Computed values

When a neutral vacant Li site (Vac_Li) in Na₂LiTaS₄ (P-42m) (32-atom supercell) is calculated with DFT-r2SCAN, the average outward displacement of the defect's nearest neighbors is 0.048 Å and the max. displacement of host atoms is 0.048 Å. When a neutral As-on-Se antisite in a sheet of AsSeCl (36-atom cell, from the pure elements) is calculated with DFT (LDA) (remark: doubtful: it includes the strain energy of another functional's geometry), the formation enthalpy is 1.15 eV. We ran HSEsol on Y₂NO (R-3m) and found that its density of states within about 0.4 eV of the Fermi energy is 0.210 states/eV per atom. We ran BEEF-vdW on a W atom occupying a Cd lattice site (W_Cd) in Ag₂CdSiS₄ (Pmn2₁) (substitution level 1/4) and found that its net spin magnetisation per cell is 1.925 μB and its highest spin moment of any atom is 1.116 μB.